First-principles data

Crystal	Case	Method	Remark	Desorption energy of the gaseous product [eV]
α-cristobalite SiO2(101) with 4.9 single silanols per nm²	etch step (*O)GeF3 + HCl(g) → *OH + GeClF3(g) (HCl breaking the last Ge-O back bond; once the site has reacted with 2 HF; Ge in place of the reacting Si atom; the site also has a dative bond to *OH), 1.63 nm² cell	HSE06-D3(BJ)//r2SCAN+rVV10 with a CCSD(T) cluster correction	not checked against measurements; a better way to the gas may need less	0.50